At the scalar-relativistic r2SCAN level, an isolated pair of neutral Cu and Hg atoms (lowest electronic state found, the interaction energy over the bare nuclei's repulsion) (remark: not checked against measurements) shows a screening function (0.8 Å apart) of 0.0115, a screening function (0.9 Å apart) of 0.00797, a screening function (1 Å apart) of 0.00558, a screening function (1.1 Å apart) of 0.00393, a screening function (1.2 Å apart) of 0.00275 and a screening function (1.3 Å apart) of 0.00191.
At the scalar-relativistic r2SCAN level, an isolated pair of neutral O and Cl atoms (lowest electronic state found, the interaction energy over the bare nuclei's repulsion) (remark: not checked against measurements) shows a screening function (1.4 Å apart) of -0.00174.
At the scalar-relativistic r2SCAN level, the isolated neutral Br–Ir diatomic system (lowest-energy electronic solution found, interaction potential in units of the bare nucleus–nucleus Coulomb energy) (remark: not checked against measurements) shows a screening function (0.8 Å apart) of 0.0116, a screening function (0.9 Å apart) of 0.00804 and a screening function (1 Å apart) of 0.00556.
At the scalar-relativistic r2SCAN level, the isolated neutral Mn–Rh diatomic system (lowest-energy electronic solution found, interaction potential in units of the bare nucleus–nucleus Coulomb energy) (remark: not checked against measurements) shows a screening function (1.2 Å apart) of 0.00275, a screening function (1.3 Å apart) of 0.00172, a screening function (1.4 Å apart) of 0.00105, a screening function (1.5 Å apart) of 0.000583, a screening function (1.6 Å apart) of 0.000250 and a screening function (1.8 Å apart) of -0.000101.
According to scalar-relativistic r2SCAN, the isolated neutral P–Te diatomic system (lowest-energy electronic solution found, interaction potential in units of the bare nucleus–nucleus Coulomb energy) (remark: not checked against measurements) has a screening function (0.25 Å apart) of 0.184, a screening function (0.3 Å apart) of 0.147, a screening function (0.35 Å apart) of 0.118, a screening function (0.4 Å apart) of 0.0950, a screening function (0.45 Å apart) of 0.0774 and a screening function (0.5 Å apart) of 0.0641.
At the scalar-relativistic r2SCAN level, the isolated neutral K–Pd diatomic system (lowest-energy electronic solution found, interaction potential in units of the bare nucleus–nucleus Coulomb energy) (remark: not checked against measurements) shows a screening function (2 Å apart) of -6.5e-05 and a screening function (2.2 Å apart) of -0.000194.
According to scalar-relativistic r2SCAN, the isolated neutral Cr–Fe diatomic system (lowest-energy electronic solution found, interaction potential in units of the bare nucleus–nucleus Coulomb energy) (remark: not checked against measurements) has a screening function (1.8 Å apart) of -8.08e-06 and a screening function (2 Å apart) of -0.000147.
According to scalar-relativistic r2SCAN, the isolated neutral Os–Os diatomic system (lowest-energy electronic solution found, interaction potential in units of the bare nucleus–nucleus Coulomb energy) (remark: not checked against measurements) has a screening function (0.45 Å apart) of 0.0411, a screening function (0.5 Å apart) of 0.0321, a screening function (0.6 Å apart) of 0.0194, a screening function (0.7 Å apart) of 0.0124, a screening function (0.8 Å apart) of 0.00806 and a screening function (0.9 Å apart) of 0.00530.